Computed values

ordered Mo0.5W0.5Te2 in P-3m1, no. 164 by rev-vdW-DF2 => V/N 25.6 A^3/atom